DFT results

r2SCAN gives cubic SrTiO3 (Pm-3m) with Cl on 4.17% of the O sites (2.1×10²¹ cm⁻³) (periodic array of neutral dopants, at the undoped r2SCAN lattice, no spin-orbit coupling) (remark: not checked against measurements; forms that distort the whole host were lower) a number of conduction electrons per impurity atom of 1.
LAK on r2SCAN geometries predicts that Ia-3 In₂O₃ with 4.8×10²⁰ H atoms/cm³ occupying 1.04% of the O positions (periodic dopants in charge state q = 0, undoped lattice parameters from r2SCAN, w/o SOC) (remark: not checked against measurements) has a number of conduction electrons per impurity atom of 1.
LAK on r2SCAN geometries predicts that InGaZnO4 (R3m) with Tl on 6.25% of the Zn sites (7.7×10²⁰ cm⁻³) (crystal with Ga and Zn in separate layers, periodic array of neutral dopants, at the undoped r2SCAN lattice, no spin-orbit coupling) (remark: not checked against measurements; one dopant per cell can't show mixed charge states) has a number of conduction electrons per impurity atom of 1.
LAK on r2SCAN geometries gives MgZnO2 (Pmc21) with Si on 3.12% of the Zn sites (6.6×10²⁰ cm⁻³) (ordered alloy, periodic array of neutral dopants, at the undoped r2SCAN lattice, no spin-orbit coupling) (remark: not checked against measurements) a number of conduction electrons per impurity atom of 2.
r2SCAN predicts that wurtzite CdSe (P63mc) with In on 1.39% of the Cd sites (2.4×10²⁰ cm⁻³) (periodic array of neutral dopants, at the undoped r2SCAN+rVV10 lattice, no spin-orbit coupling) (remark: not checked against measurements) has a number of conduction electrons per impurity atom of 1.
TASK on r2SCAN geometries gives Nb-doped MgZnO₂ (Pmc2₁), 12.5% Nb_Mg, 2.6×10²¹ cm⁻³ (ordered alloy phase, periodic dopants in the neutral charge state, undoped r2SCAN lattice vectors, spin-orbit effects omitted) (remark: not checked against measurements; one dopant per cell can't show mixed charge states) a number of conduction electrons per impurity atom of 1.